DFT results

1. CdHgSSe [P3m1, No. 156], (11-20) facet, 6.3-Å-thick slab: hybrid DFT (HSE06) calculated energy gap 2.44 eV
2. YNbO4 [P21, No. 4]: HSE06@PBE calculated maximum bandgap in the neighbourhood of the Fermi energy 4.819 eV, calculated energy gap between occupied and unoccupied states 4.819 eV [observed: YNbO4 (C2/c): optical gap 4.4 eV (luminescence excitation spectrum)]
3. Sc3InGa2N6 [C2, No. 5]: PET-OMat-S+D3(BJ) (machine-learned potential) v_t (polycrystal) 4.329 km/s, elastic-constant Debye temperature T_D 645.0 K
4. rock-salt CdS [Fm-3m], (001) surface, 10.8 Å film: DFT (PBE) (remark: doubtful: it includes the strain energy of another functional's geometry) surface energy per unit area 0.18 J/m^2
5. Pd2Ni2GeSi3 [Pm, No. 6], neutral vacancy on the silicon sublattice (site 3 of 3), 32-site supercell: DFT (PBE) mean density of states in a window of roughly ±0.4 eV centred on E_F 0.296 states/eV per atom
6. Pt3Ge2 [Cmcm, No. 63], (100) facet, 3.5-Å-thick slab: DFT (PBE) surface energy per unit area 0.74 J/m^2
7. ordered PbTe0.5Se0.5 [Cm, No. 8]: revTPSS cell volume per atom 31.9 Å3/atom
8. NiAuCu2In2 [P3m1, No. 156]: DFT (r2SCAN) mean density of states in a window of roughly ±0.2 eV centred on E_F 0.279 states/eV per atom
9. Mo [Im-3m, No. 229], (111) facet, 4.6-Å-thick slab: DFT (PBE) surface energy per unit area 2.99 J/m^2 [observed: Mo (bcc, Im-3m): mean surface energy 2.2 J/m²]
10. ZrTi2NbN4 [R3m, No. 160], (11-20) facet, 4.6-Å-thick slab: DFT (PBEsol) mean NN distance 2.077 Å, film thickness (nucleus to nucleus) 3.081 Å, shortest nearest-neighbor distance 1.992 Å
11. GeSi2N4 [Pm], neutral N vacancy (site 3 of 8), 28-atom cell: DFT (PBE) avg. 1NN radial relaxation around the defect (+ outward, − inward) -0.083 Å, maximum change in position of a host atom 0.175 Å
12. PtSeS [P3m1, No. 156], neutral oxygen in an interstitial position, 36-atom cell, μ_i = μ_i(pure element): r2SCAN+D3(BJ) defect formation energy -0.04 eV